First-principles data

TlAlF4 in C2/c; r2SCAN meta-GGA; occupation n_6s per Tl atom 1.8; mean energy of the filled thallium 6s states measured from the valence band edge -1.61 eV; occupation n_6p per Tl atom 0.5; mean energy of the filled thallium 6p states measured from the valence band edge -3.13 eV; occupation n_3p per Al atom 0.5; mean energy of the filled aluminum 3p states measured from the valence band edge -4.72 eV
LiGaBr3 in P21/m; r2SCAN with spin–orbit coupling; valence-band spin splitting 0.00 meV; α (VB spin splitting) 0.00 eV Å; CB spin splitting 0.00 meV; spin-splitting parameter α of the conduction band 0.00 eV Å